{"formula": "C3H4N4", "sg": "P-1", "xc": "r²SCAN+rVV10 shifted to the HSE06 gap", "lowest photon energy with direct absorption coefficient α_dir ≥ 1 μm⁻¹ [eV]": 3.62, "calculated onset–gap separation (E_onset − E_gap) [eV]": 0.09, "lowest photon energy with direct absorption coefficient α_dir ≥ 10 μm⁻¹ [eV]": 3.90, "589 nm absorption coefficient due to k-conserving transitions [per μm]": 0.00, "ideal PCE at 0.5 μm absorber thickness (direct transitions only) [%]": 0.8}
{"formula": "Bi2GeO5", "sg": "C2/c", "xc": "r²SCAN shifted to the HSE06 gap+SOC", "lowest photon energy with direct absorption coefficient α_dir ≥ 1 μm⁻¹ [eV]": 3.48, "calculated onset–gap separation (E_onset − E_gap) [eV]": 0.05, "lowest photon energy with direct absorption coefficient α_dir ≥ 10 μm⁻¹ [eV]": 3.75, "589 nm absorption coefficient due to k-conserving transitions [per μm]": 0.00, "ideal PCE at 0.5 μm absorber thickness (direct transitions only) [%]": 1.3}
{"formula": "β-HgI2O6", "xc": "r²SCAN+rVV10 shifted to the HSE06 gap", "lowest photon energy with direct absorption coefficient α_dir ≥ 1 μm⁻¹ [eV]": 4.52, "calculated onset–gap separation (E_onset − E_gap) [eV]": 0.24, "lowest photon energy with direct absorption coefficient α_dir ≥ 10 μm⁻¹ [eV]": 4.74, "589 nm absorption coefficient due to k-conserving transitions [per μm]": 0.00, "ideal PCE at 0.5 μm absorber thickness (direct transitions only) [%]": 0.0}
{"formula": "GaPO2S2", "sg": "C2", "xc": "r²SCAN shifted to the HSE06 gap", "lowest photon energy with direct absorption coefficient α_dir ≥ 1 μm⁻¹ [eV]": 4.88, "calculated onset–gap separation (E_onset − E_gap) [eV]": 0.65, "lowest photon energy with direct absorption coefficient α_dir ≥ 10 μm⁻¹ [eV]": 5.16, "589 nm absorption coefficient due to k-conserving transitions [per μm]": 0.00, "ideal PCE at 0.5 μm absorber thickness (direct transitions only) [%]": 0.0}
{"formula": "AlBiO3", "sg": "Pnma", "xc": "r²SCAN shifted to the HSE06 gap+SOC", "lowest photon energy with direct absorption coefficient α_dir ≥ 1 μm⁻¹ [eV]": 3.10, "calculated onset–gap separation (E_onset − E_gap) [eV]": 0.18, "lowest photon energy with direct absorption coefficient α_dir ≥ 10 μm⁻¹ [eV]": 3.49, "589 nm absorption coefficient due to k-conserving transitions [per μm]": 0.00, "ideal PCE at 0.5 μm absorber thickness (direct transitions only) [%]": 3.1}
{"formula": "NbKOBr2Cl2", "sg": "C2", "xc": "r²SCAN+rVV10 shifted to the HSE06 gap", "lowest photon energy with direct absorption coefficient α_dir ≥ 1 μm⁻¹ [eV]": 3.31, "calculated onset–gap separation (E_onset − E_gap) [eV]": 0.31, "lowest photon energy with direct absorption coefficient α_dir ≥ 10 μm⁻¹ [eV]": 3.50, "589 nm absorption coefficient due to k-conserving transitions [per μm]": 0.00, "ideal PCE at 0.5 μm absorber thickness (direct transitions only) [%]": 2.1}
{"formula": "PuAgNaCl5", "sg": "C2/c", "xc": "r²SCAN+rVV10 shifted to the HSE06 gap", "lowest photon energy with direct absorption coefficient α_dir ≥ 1 μm⁻¹ [eV]": 3.57, "calculated onset–gap separation (E_onset − E_gap) [eV]": 0.19, "lowest photon energy with direct absorption coefficient α_dir ≥ 10 μm⁻¹ [eV]": 5.90, "589 nm absorption coefficient due to k-conserving transitions [per μm]": 0.00, "ideal PCE at 0.5 μm absorber thickness (direct transitions only) [%]": 0.9}
{"formula": "C11H12ClN3O", "sg": "P-1", "xc": "r²SCAN+rVV10 shifted to the HSE06 gap", "lowest photon energy with direct absorption coefficient α_dir ≥ 1 μm⁻¹ [eV]": 3.30, "calculated onset–gap separation (E_onset − E_gap) [eV]": 0.06, "lowest photon energy with direct absorption coefficient α_dir ≥ 10 μm⁻¹ [eV]": 3.40, "589 nm absorption coefficient due to k-conserving transitions [per μm]": 0.00, "ideal PCE at 0.5 μm absorber thickness (direct transitions only) [%]": 2.3}